{"formula": "amorphous-phase InGaZnO4", "case": "O atom (bonded to 3 In; 3.43 Å from the defect) at an O vacancy holding two H (charge +2; as one H on metal and a hydroxyl; the missing O was bonded to 1 In, 1 Ga and 1 Zn; nearest metals Zn at 1.9 Å, Ga at 2.0 Å, In at 2.5 Å, Ga at 2.7 Å and Ga at 3.1 Å)", "xc": "r2SCAN", "remark": "such values missed their lab check; a learned potential made the glass", "¹⁷O C_Q [MHz]": 4.79, "electric field gradient asymmetry parameter": 0.20}